{"compound": "uncovered (110) face of molybdenum", "system": "surface Mo atom (bonded to 10 Mo, and to O of the adsorbate; 0.1 Å above the adsorbate-free surface's top heavy atom; one of 3 alike) beside intact adsorbed Hf(OiPr)4, adsorbed at an areal density of 0.65/nm²", "method": "r²SCAN+rVV10", "shortest bond length Mo-Mo [Å]": 2.72, "longest bond length Mo-Mo [Å]": 3.21, "bond length Mo-O (to the adsorbate) [Å]": 2.19}